compound, space group, case, method, remark, result
Pt-Ni compound PtNi3, "P63/mmc, hexagonal", "Mn_Ni, substitution level 1/18", SevenNet-l3i5 (machine-learned potential), -, substitution energy -0.24 eV
Hf-Zr-Zn compound HfZr4Zn, "P4/mmm, tetragonal", "(101) surface plane, 12.2 Å thin film", r²SCAN+SOC, doubtful: it includes the strain energy of another functional's geometry, surface energy 1.85 J/m²